Calculated properties

Q: What does r2SCAN ΔSCF on r2SCAN+rVV10 geometries give for a Si atom (in Cl5Si2; bonded to 3 Cl and Si) of the adsorbed product of the step Ge-H* + Si2Cl6 → Ge-Si(SiCl3)Cl2* + HCl (SiCl3 = trichlorosilyl) on Ge(100)-(2×1), with one H on each dimer atom (coverage 0.78 per nm²) (remark: its lab check passed, but had no case like this; the product may have lower forms)?
A: The core-level Si 2p3/2 binding energy (from the vacuum level of the adsorbate-free surface, calibrated to one measured line) is 107.42 eV.

Task: estimate the HSE06 ΔSCF on r2SCAN+rVV10 geometries result for a Si atom (in H4Si2; bonded to 2 H and Si, and to N of the surface; one of 2 alike) of reacted Si2H6 (split into H4Si2 (on N) and 2 × H (on Al)) on bare (101̄0) face of AlN (surface coverage 1.08 nm⁻²) (remark: its lab check passed, but had no case like this; other products may be lower).
Answer: core-level Si 2p3/2 binding energy (from the vacuum level of the adsorbate-free surface, calibrated to one measured line) 106.24 eV

Task: estimate the PBEsol ΔSCF on r2SCAN+rVV10 geometries result for a Si atom (in SiH; bonded to H, and to 3 Pd of the surface) of reacted SiH4 (split into SiH (on Pd) and 3 × H (on Pd)) on adsorbate-free Pd(111) (surface coverage 0.95 nm⁻²) (remark: its lab check passed, but had no case like this; other products may be lower).
Answer: core-level Si 2p3/2 binding energy (from the Fermi level, calibrated to one measured line) 99.60 eV

Task: estimate the HSE06 ΔSCF on r2SCAN+rVV10 geometries result for a surface Si atom (bonded to Cl, Si and 2 Ge, and to N of the adsorbate; 1.9 Å below the adsorbate-free surface's top heavy atom) beside intact adsorbed aniline on Cl-terminated Si₀.₅Ge₀.₅(100)-(2×1) (one Cl per dimer atom) (surface coverage 0.82 nm⁻²) (remark: one random arrangement of the alloy).
Answer: core-level Si 2p3/2 binding energy (from the vacuum level of the adsorbate-free surface, calibrated to one measured line) 106.75 eV and core-level Si 2p3/2 binding-energy shift (relative to the substrate's own line) 1.32 eV

Task: estimate the HSE06 ΔSCF on r2SCAN+rVV10 geometries result for a surface Si atom (bonded to 3 N, and to Cl of the adsorbate; 0.4 Å above the adsorbate-free surface's top heavy atom; Si-N 1.68 to 1.76 Å, Si-adsorbate Cl 2.05 Å) beside reacted SiCl4 (split into Cl2Si (on N) and 2 × Cl (on Si)) on beta-Si₃N₄ (101̄0) (clean surface) (surface coverage 0.76 nm⁻²) (remark: its lab check passed, but had no case like this; other products may be lower).
Answer: core-level Si 2p3/2 binding energy (from the vacuum level of the adsorbate-free surface, calibrated to one measured line) 108.37 eV and core-level Si 2p3/2 binding-energy shift (relative to the substrate's own line) 0.94 eV

Q: What does r2SCAN ΔSCF on r2SCAN+rVV10 geometries give for a surface Si atom (bonded to 4 Ni and Si, and to N of the adsorbate; 0.1 Å above the adsorbate-free surface's top heavy atom) beside intact adsorbed SiH2(NEt2)2 on pristine NiSi(010) in the Pnma setting with b as the smallest lattice parameter (surface coverage 0.44 nm⁻²) (remark: its lab check passed, but had no case like this; the thin slab distorts; the surface is metastable, as it has a lower form)?
A: The core-level Si 2p3/2 binding energy (from the Fermi level, calibrated to one measured line) is 100.13 eV, the core-level Si 2p3/2 binding-energy shift (relative to the substrate's own line) is 0.57 eV, the initial-state part of the Si 2p3/2 shift (relative to the substrate's own line) is 0.55 eV and the final-state (screening) part of the Si 2p3/2 shift (relative to the substrate's own line) is 0.02 eV.

Task: estimate the PBEsol ΔSCF on r2SCAN+rVV10 geometries result for a Si atom (in C2H6ClSi; bonded to 2 C and Cl, and to O of the surface) of reacted SiMe2Cl2 (split into C2H6ClSi (on Hf and O) and Cl (on Hf)) on pristine (1̄11) facet of m-HfO₂ (surface coverage 0.76 nm⁻²) (remark: its lab check passed, but had no case like this; other products may be lower).
Answer: core-level Si 2p3/2 binding energy (from the vacuum level of the adsorbate-free surface, calibrated to one measured line) 107.12 eV

Task: estimate the PBEsol ΔSCF on r2SCAN+rVV10 geometries result for a Si atom (bonded to 2 F, and to O and Ru of the surface) of intact adsorbed SiF2 on Ru(0001), with a quarter layer of O in hcp hollows (2×2) (coverage 0.99 per nm²) (remark: its lab check passed, but had no case like this; a bond of the surface opens).
Answer: core-level Si 2p3/2 binding energy (from the Fermi level, calibrated to one measured line) 100.87 eV

Q: What does r2SCAN ΔSCF on r2SCAN+rVV10 geometries give for a Si atom (bonded to 3 C and Cl) of intact adsorbed SiMe3Cl on beta-Ga₂O₃ (010) (clean surface) (surface coverage 0.73 nm⁻²) (remark: its lab check passed, but had no case like this; the surface is metastable, as it has a lower form; at best metastable, as a reacted form is lower)?
A: The core-level Si 2p3/2 binding energy (from the vacuum level of the adsorbate-free surface, calibrated to one measured line) is 107.68 eV.

Task: estimate the r2SCAN ΔSCF on r2SCAN+rVV10 geometries result for a Si atom (in C3H9Si; bonded to 3 C, and to O of the surface) of reacted SiMe3Cl (split into C3H9Si (on O) and Cl (on Ti)) on bare rutile-phase TiO₂ (110) substrate (surface coverage 0.87 nm⁻²) (remark: its lab check passed, but had no case like this; other products may be lower).
Answer: core-level Si 2p3/2 binding energy (from the vacuum level of the adsorbate-free surface, calibrated to one measured line) 106.10 eV

Task: estimate the HSE06 ΔSCF on r2SCAN+rVV10 geometries result for a Si atom (in Cl4Si2; bonded to 2 Cl and Si, and to O of the surface; one of 2 alike) of reacted Si2Cl6 (split into Cl4Si2 (on Cu and O) and 2 × Cl (on Cu)) on bare (111) face of Cu₂O (surface coverage 0.81 nm⁻²) (remark: its lab check passed, but had no case like this; another termination may be more stable; the surface is metastable, as it has a lower form; other products may be lower; less sure, as electrons probably drifted into a level that the hole pulls down).
Answer: core-level Si 2p3/2 binding energy (from the vacuum level of the adsorbate-free surface, calibrated to one measured line) 107.28 eV

Task: estimate the r2SCAN ΔSCF on r2SCAN+rVV10 geometries result for a Si atom (in C5H16NSi2; bonded to N and 3 C) of reacted SiMe3(NHSiMe3) (split into C5H16NSi2 (on Co) and CH3 (on Co)) on adsorbate-free Co(0001) (surface coverage 0.68 nm⁻²) (remark: its lab check passed, but had no case like this; other products may be lower).
Answer: core-level Si 2p3/2 binding energy (from the Fermi level, calibrated to one measured line) 100.60 eV